First-principles data

Task: estimate the PBE result for TiSi2TaC4 (space group P3m1, no. 156) (biaxial ε_∥ = -1.6%, (11-20) plane).
Answer: near-Fermi-level density of states (DOS, window half-width ≈ 0.2 eV) 0.269 states/eV per atom, strain energy per atom 7.960 meV atom⁻¹ and average in-plane stress (tensile positive) -6.336 GPa

Q: What does PBEsol give for TaMoN2 (space group Imm2, no. 44) (uniaxial strain ε = +2.4% along [010])?
A: The near-Fermi-level density of states (DOS, window half-width ≈ 0.2 eV) is 0.411 states/eV per atom, the strain energy per atom is 12.44 meV atom⁻¹ and the stress along the uniaxial loading direction (positive for tension) is 16.22 GPa.

Q: What does LDA give for manganese bromide (space group P-3m1, no. 164) (in the CoBr2 lattice)?
A: The maximum spin magnetic moment on a single atom is 4.242 μB.
Experiment gives unstrained MnBr2 (trigonal, P-3m1) an ordered moment of 5 μB (for Mn, 1.35 K).

Q: What does PBEsol give for Ru2CoNiAl4 (space group R-3m) (+3.6% uniaxial strain along [0001])?
A: The near-Fermi-level density of states (DOS, window half-width ≈ 0.2 eV) is 0.228 states/eV per atom.

Task: estimate the PBEsol result for AuNiO2 (space group P6_3/mmc, no. 194) (uniaxial strain ε = -1.5% along [1-100]).
Answer: net magnetization 0.19 Bohr magnetons per atom

Task: estimate the PBEsol result for sillimanite (Al2SiO5) (biaxial ε_∥ = -0.8%, (100) plane).
Answer: electron band mass 0.42 mₑ

Q: What does LAK give for TiMoCu (space group F-43m, no. 216) (in the TiMoAl lattice)?
A: The net magnetization is 1.01 Bohr magnetons per atom.

Q: What does PBE+D3(BJ) give for ordered Ga0.5Al0.5Sb0.75P0.25 (space group P3m1, no. 156) (biaxial ε_∥ = +3%, (0001) plane)?
A: The calculated E_gap is 0.00 eV.